DFT results

Calculations on a neutral nickel vacancy defect (Va_Ni) (next to 12 Ni) in intermetallic VNi7 (Fm-3m, no. 225) (Ni-rich limit, 32-atom supercell) with r2SCAN meta-GGA (remark: doubtful) yield a formation energy of 1.29 eV.
With DFT (PBEsol), we obtain for a neutral Pt-on-Y antisite in YRhPt2 (P4/mmm) (32-atom cell, from the pure elements) a formation energy of 3.56 eV.
Calculations on a neutral germanium-on-gallium antisite defect (Ge_Ga) (site 3 of 3) in Sr2ZnGa4Ge3 (strontium zinc gallium germanide) (P-4m2, no. 115) (30-atom supercell, referenced to the pure elements) with r2SCAN meta-GGA yield a formation energy of 0.37 eV.
With DFT (PBEsol), we obtain for a neutral O interstitial in Pt4CuAl7 (R3m) (48-atom cell, from the pure elements) a formation energy of -1.55 eV.
Calculations on a neutral lanthanum vacancy defect (Vac_La) in LaPtSb (lanthanum platinum antimonide) (P63mc, no. 186) (24-atom supercell, referenced to the pure elements) with optB88-vdW (remark: doubtful: it includes the strain energy of another functional's geometry) yield a formation energy of 4.21 eV.
With DFT (PBEsol), we obtain for a neutral Ti-on-Hf antisite in HfTiGe (P4/nmm) (24-atom cell, from the pure elements) a formation energy of 0.38 eV.
With HSE06 hybrid DFT, we obtain for a neutral zirconium-on-tin antisite defect (Zr_Sn) in intermetallic Zr5GaSn2 (C2/c, no. 15) (32-atom supercell, referenced to the pure elements) (remark: doubtful: it includes the strain energy of another functional's geometry) a formation energy of 2.47 eV.
With PET-OMat-S (machine-learned potential), we obtain for a neutral strontium vacancy defect (Vac_Sr) in intermetallic SrY2Al9 (R-3m, no. 166) (48-atom supercell, referenced to the pure elements) a formation energy of 1.89 eV.
With rVV10, we obtain for a neutral oxygen vacancy defect (Vac_O) (next to 3 Sn and 1 Zn) in Sn2ZnO3 (tin zinc oxide) (Pmmn, no. 59) (24-atom supercell, referenced to the pure elements) a formation energy of 3.48 eV.
Calculations on a neutral calcium vacancy defect (Vac_Ca) in intermetallic CaMg6La (P-6m2, no. 187) (48-atom supercell, referenced to the pure elements) with DFT (PBEsol) yield a formation energy of 1.49 eV.
With DFT (PBEsol), we obtain for a neutral indium-on-aluminum antisite defect (In_Al) (site 2 of 2) in Sc4InAl2N7 (scandium indium aluminum nitride) (Cm, no. 8) (42-atom supercell, referenced to the pure elements) a formation energy of 3.11 eV.
Calculations on a neutral sulfur vacancy defect (Vac_S) (2-fold site) in TlHfS2F (P21/m, no. 11) (30-atom supercell, referenced to the pure elements) with DFT (PBEsol) yield a formation energy of 3.46 eV.